Computed values

Q: What does r2SCAN give for an In atom (bonded to 6 O; 3.46 Å from the defect) at interstitial H (charge -1; as H on metal; nearest metals In at 1.7 Å, In at 2.5 Å, In at 3.1 Å, In at 3.3 Å and In at 3.4 Å) in non-crystalline In-Zn oxide of metal composition In:Zn = 5:1 (remark: such values missed their lab check, which had only other elements; a learned potential made the glass; usually not the lowest form at this charge; includes a lasting rearrangement of the glass)?
A: The quadrupole coupling C_Q of ¹¹⁵In is 257 MHz and the field-gradient asymmetry η is 0.87.

Task: estimate the r2SCAN result for an In atom (bonded to 6 O; 3.73 Å from the defect) at an O vacancy holding two H (charge 0; as two H on metals; the missing O was bonded to 4 In; nearest metals In at 2.2 Å, In at 2.2 Å, In at 2.2 Å, In at 2.4 Å and In at 3.7 Å) in amorphous In-Ga oxide (In:Ga = 3:1) (remark: such values missed their lab check, which had only other elements; a learned potential made the glass).
Answer: quadrupole coupling C_Q of ¹¹⁵In 108 MHz and field-gradient asymmetry η 0.37

Task: estimate the HSE06 on r²SCAN geometries result for an In atom (bonded to 3 O and 1 H; to 4 O without the defect; 1.82 Å from the defect) at an O vacancy holding one H (charge +1; as H on metal; the missing O was bonded to 2 In and 1 Ga; nearest metals Ga at 1.9 Å, In at 1.9 Å, In at 2.5 Å, Ga at 2.9 Å and Zn at 3.0 Å) in amorphous phase of In-Ga-Zn-O with 2:3:1 cation stoichiometry (remark: such values missed their lab check, which had only other elements; a learned potential made the glass; the sign means little, as η is near 1).
Answer: quadrupole coupling C_Q of ¹¹⁵In -315 MHz

Q: What does HSE06 on r²SCAN geometries give for an In atom (bonded to 5 O; 3.70 Å from the defect) at an O vacancy holding one H (charge -1; as H on metal; the missing O was bonded to 2 In and 2 Zn; nearest metals Zn at 1.9 Å, In at 2.2 Å, In at 2.3 Å, Zn at 2.3 Å and Zn at 3.0 Å) in amorphous phase of In-Ga-Zn-O with 3:1:1 cation stoichiometry (remark: such values missed their lab check, which had only other elements; a learned potential made the glass; it may ionize in a larger cell; metals trap two of the electrons, and in HSE06 such forms are almost never as stable as charge +1)?
A: The quadrupole coupling C_Q of ¹¹⁵In is 251 MHz.

Task: estimate the r²SCAN with semicore states result for an In atom (bonded to 5 O at 2.07 to 2.28 Å) in non-crystalline In-Ga oxide of metal composition In:Ga = 1:1 (defect-free, quenched sample 8) (remark: such values missed their lab check, which had only other elements; a learned potential made the glass).
Answer: quadrupole coupling C_Q of ¹¹⁵In 373 MHz

Task: estimate the r2SCAN result for an In atom (bonded to 5 O; 2.95 Å from the defect) at an O vacancy holding two H (charge +2; as one H on metal and a hydroxyl; the missing O was bonded to 3 In and 1 Zn; nearest metals Zn at 1.7 Å, In at 2.0 Å, In at 2.6 Å, In at 3.0 Å and In at 3.6 Å) in non-crystalline In-Zn oxide of metal composition In:Zn = 1:3 (remark: such values missed their lab check, which had only other elements; a learned potential made the glass).
Answer: quadrupole coupling C_Q of ¹¹⁵In -282 MHz and field-gradient asymmetry η 0.61

Q: What does LAK on r²SCAN geometries give for an In atom (bonded to 5 O at 2.07 to 2.29 Å) in amorphous phase of In-Ga-Zn-O with 1:2:1 cation stoichiometry (defect-free, quenched sample 8) (remark: such values missed their lab check, which had only other elements; a learned potential made the glass)?
A: The quadrupole coupling C_Q of ¹¹⁵In is 367 MHz.

Q: What does LAK on r²SCAN geometries give for an In atom (bonded to 6 O at 2.02 to 2.27 Å) in non-crystalline In-Ga oxide of metal composition In:Ga = 2:1 (defect-free, quenched sample 6) (remark: such values missed their lab check, which had only other elements; a learned potential made the glass)?
A: The quadrupole coupling C_Q of ¹¹⁵In is -208 MHz.

Q: What does HSE06 on r²SCAN geometries give for an In atom (bonded to 6 O; 3.73 Å from the defect) at an O vacancy holding one H (charge -1; as H on metal; the missing O was bonded to 1 In, 1 Ga and 2 Zn; nearest metals Ga at 1.7 Å, Zn at 1.9 Å, In at 2.1 Å, Zn at 2.2 Å and Zn at 3.4 Å) in a-InGaZnO$_{4}$ (cooling rate 270 K/ps) (remark: such values missed their lab check, which had only other elements; a learned potential made the glass; metals trap two of the electrons, and in HSE06 such forms are almost never as stable as charge +1)?
A: The quadrupole coupling C_Q of ¹¹⁵In is -128 MHz.

Task: estimate the LAK on r²SCAN geometries result for an In atom (bonded to 6 O; 3.34 Å from the defect) at an O vacancy with two H 4.1 and 4.2 Å away (charge 0; as two H on metals; the missing O was bonded to 4 In; the metals nearest to the vacant site are In at 2.3 Å, In at 2.6 Å, In at 2.6 Å, In at 2.8 Å and Zn at 3.0 Å) in non-crystalline In-Zn oxide of metal composition In:Zn = 1:2 (remark: such values missed their lab check, which had only other elements; a learned potential made the glass; the sign means little, as η is near 1).
Answer: quadrupole coupling C_Q of ¹¹⁵In 199 MHz

Task: estimate the HSE06 on r²SCAN geometries result for an In atom (bonded to 4 O; 3.92 Å from the defect) at an O vacancy holding one H (charge +1; as H on metal; the missing O was bonded to 3 In; nearest metals In at 1.9 Å, In at 2.3 Å, In at 2.6 Å, Zn at 3.3 Å and Zn at 3.3 Å) in amorphous In-Zn oxide (In:Zn = 1:1) (remark: such values missed their lab check, which had only other elements; a learned potential made the glass; includes a lasting rearrangement of the glass).
Answer: quadrupole coupling C_Q of ¹¹⁵In 383 MHz

Q: What does LAK on r²SCAN geometries give for an In atom (with a share of the trapped electrons; neighbours O at 2.11, 2.14, 2.26 and 2.27 Å; nearest metal In at 3.11 Å; 1.75 Å from the defect) at an O vacancy with one H 3.1 Å away (charge -1; as H on metal; the missing O was bonded to 4 In; the metals nearest to the vacant site are In at 1.7 Å, In at 1.9 Å, In at 2.2 Å, In at 3.1 Å and In at 3.7 Å) in amorphous phase of In-Ga-Zn-O with 10:1:1 cation stoichiometry (remark: such values missed their lab check, which had only other elements; a learned potential made the glass; it may ionize in a larger cell; metals trap two of the electrons, and in HSE06 such forms are almost never as stable as charge +1)?
A: The quadrupole coupling C_Q of ¹¹⁵In is 320 MHz and the field-gradient asymmetry η is 0.80.

Task: estimate the LAK on r²SCAN geometries result for an In atom (bonded to 6 O; 2.93 Å from the defect) at an O vacancy holding two H (charge +2; as one H on metal and a hydroxyl; the missing O was bonded to 1 In and 2 Zn; nearest metals Zn at 1.7 Å, In at 2.1 Å, Zn at 2.5 Å, In at 3.4 Å and In at 3.5 Å) in non-crystalline In-Zn oxide of metal composition In:Zn = 2:1 (remark: such values missed their lab check, which had only other elements; a learned potential made the glass).
Answer: quadrupole coupling C_Q of ¹¹⁵In -212 MHz

Task: estimate the r2SCAN result for an In atom (bonded to 5 O; 3.20 Å from the defect) (the lower in coupling of 2 such) at interstitial H (charge -1; as H on metal; nearest metals In at 1.8 Å, In at 2.0 Å, In at 3.1 Å, In at 3.2 Å and In at 3.2 Å) in a-In$_{2}$O$_{3}$ (remark: such values missed their lab check, which had only other elements; a learned potential made the glass; usually not the lowest form at this charge; the sign means little, as η is near 1).
Answer: quadrupole coupling C_Q of ¹¹⁵In -231 MHz and field-gradient asymmetry η 0.92

Task: estimate the HSE06 on r²SCAN geometries result for an In atom (with a share of the trapped electrons; neighbours O at 2.15, 2.22, 2.25 and 2.49 Å; nearest metal Zn at 2.61 Å; 2.44 Å from the defect) at an O vacancy holding one H (charge -1; as H on metal; the missing O was bonded to 2 In and 2 Zn; nearest metals Zn at 1.8 Å, In at 2.3 Å, In at 2.4 Å, Zn at 2.7 Å and Zn at 3.6 Å) in non-crystalline In-Zn oxide of metal composition In:Zn = 1:5 (remark: such values missed their lab check, which had only other elements; a learned potential made the glass; it may ionize in a larger cell; metals trap two of the electrons, and in HSE06 such forms are almost never as stable as charge +1).
Answer: quadrupole coupling C_Q of ¹¹⁵In -345 MHz and field-gradient asymmetry η 0.62

Q: What does LAK on r²SCAN geometries give for an In atom (bonded to 5 O at 2.07 to 2.29 Å) in amorphous phase of In-Ga-Zn-O with 3:2:1 cation stoichiometry (defect-free, quenched sample 3) (remark: such values missed their lab check, which had only other elements; a learned potential made the glass)?
A: The quadrupole coupling C_Q of ¹¹⁵In is 219 MHz.

Task: estimate the HSE06 on r²SCAN geometries result for an In atom (bonded to 6 O; 3.52 Å from the defect) at interstitial H (charge -1; as H on metal; nearest metals Ga at 1.5 Å, Ga at 2.2 Å, Ga at 2.6 Å, Ga at 3.2 Å and Ga at 3.3 Å) in amorphous In-Ga oxide (In:Ga = 1:5) (remark: such values missed their lab check, which had only other elements; a learned potential made the glass; usually not the lowest form at this charge).
Answer: quadrupole coupling C_Q of ¹¹⁵In 202 MHz

Task: estimate the LAK on r²SCAN geometries result for an In atom (bonded to 5 O at 2.13 to 2.16 Å) in amorphous phase of In-Ga-Zn-O with 2:1:2 cation stoichiometry (defect-free, quenched sample 6) (remark: such values missed their lab check, which had only other elements; a learned potential made the glass).
Answer: quadrupole coupling C_Q of ¹¹⁵In -181 MHz

Task: estimate the LAK on r²SCAN geometries result for an In atom (bonded to 5 O at 2.11 to 2.19 Å) in amorphous phase of In-Ga-Zn-O with 5:1:6 cation stoichiometry (defect-free, quenched sample 5) (remark: such values missed their lab check, which had only other elements; a learned potential made the glass).
Answer: quadrupole coupling C_Q of ¹¹⁵In 182 MHz

Task: estimate the r2SCAN result for an In atom (bonded to 6 O; 3.70 Å from the defect) at interstitial H (charge +1; as a hydroxyl; nearest metals In at 2.4 Å, In at 2.6 Å, In at 2.7 Å, Ga at 2.8 Å and Ga at 2.8 Å) in amorphous In-Ga-Zn oxide (In:Ga:Zn = 4:1:1) (remark: such values missed their lab check, which had only other elements; a learned potential made the glass; includes a lasting rearrangement of the glass).
Answer: quadrupole coupling C_Q of ¹¹⁵In -208 MHz and field-gradient asymmetry η 0.69

Task: estimate the LAK on r²SCAN geometries result for an In atom (with a share of the trapped electrons; neighbours O at 2.19 and 2.22 Å; nearest metal Ga at 3.28 Å; 2.49 Å from the defect) at an O vacancy holding one H (charge -1; as H on metal; the missing O was bonded to 1 In and 2 Ga; nearest metals Ga at 1.8 Å, Ga at 2.0 Å, In at 2.5 Å, Zn at 3.3 Å and Ga at 3.4 Å) in amorphous phase of In-Ga-Zn-O with 1:4:1 cation stoichiometry (remark: such values missed their lab check, which had only other elements; a learned potential made the glass; it may ionize in a larger cell; metals trap two of the electrons, and in HSE06 such forms are almost never as stable as charge +1).
Answer: quadrupole coupling C_Q of ¹¹⁵In 326 MHz and field-gradient asymmetry η 0.68

Q: What does LAK on r²SCAN geometries give for an In atom (bonded to 6 O; 2.82 Å from the defect) at interstitial H (charge -1; as a hydroxyl; nearest metals Ga at 2.3 Å, Ga at 2.4 Å, In at 2.8 Å, In at 2.8 Å and Zn at 2.9 Å) in amorphous In-Ga-Zn oxide (In:Ga:Zn = 1:1:2) (remark: such values missed their lab check, which had only other elements; a learned potential made the glass; it may ionize in a larger cell; metals trap two of the electrons, and in HSE06 such forms are almost never as stable as charge +1; includes a lasting rearrangement of the glass)?
A: The quadrupole coupling C_Q of ¹¹⁵In is -83 MHz.

Q: What does HSE06 on r²SCAN geometries give for an In atom (bonded to 5 O; to 6 O without the defect; 1.99 Å from the defect) at an O vacancy (charge 0; the missing O was bonded to 3 In and 1 Ga; nearest metals Ga at 1.8 Å, In at 2.0 Å, In at 2.0 Å, In at 2.8 Å and In at 3.6 Å) in amorphous In-Ga oxide (In:Ga = 1:2) (remark: such values missed their lab check, which had only other elements; a learned potential made the glass)?
A: The quadrupole coupling C_Q of ¹¹⁵In is 299 MHz.